Calculated properties

formula	symmetry	case	method	remark	theoretical cohesive strength for rigid-block separation [GPa]	relative change in peak traction with respect to the pure crystal [%]
SiC	P63mc	cleavage through a sheet of interstitial H in the (0001) plane, 4H polytype, 12.2 H per nm² or 1 per primitive cell of the plane, neutral cell, cut between atomic planes 1.89 Å apart, with Si outermost on one side and C on the other	DFT-r2SCAN	not checked against measurements; the guests by themselves already part the crystal	0.59	-99.0